[hybrid DFT (HSE06)] Cu2HgGeSSe3 (010) surface (Cm, #8), 4.0 Å thick film: electron affinity = 4.38 eV
[DFT (r2SCAN)] HfZrSi2 (Pmc21): density of states within about 0.4 eV of the Fermi level = 0.269 states/eV per atom, energy of mixing from HfSi and ZrSi in the Pnma structure = 1.851 meV/atom
[DFT-PBEsol] Rh3NiGa2 (P4/mmm), (110) surface, 4.2 Å film (remark: doubtful): density of states within about 0.2 eV of the Fermi level = 1.024 states/eV per atom
[DFT-PBEsol] L12 VPd3 (111) surface, 8.9 Å thick film (remark: doubtful: the cell isn't fully relaxed): density of states within about 0.2 eV of the Fermi level = 1.097 states/eV per atom, spin polarisation near the Fermi level = 71.42 %, largest spin moment on one atom = 1.075 μB